Formula; Symmetry; Theory; Remark; Result
Gd₂Mn₂I; P-6m2; r2SCAN+rVV10; -; "largest atomic moment 7.20 μB; magnetisation 1.39 T; size of the spin polarisation at Fermi level 5 %"
NdVGe3; P63/mmc; r²SCAN; 4f moments left out; "largest atomic moment 1.53 μB; magnetisation 0.00 T; size of the spin polarisation at Fermi level 0.0 %; lead of parallel spins over the best other order -136 meV per magnetic atom"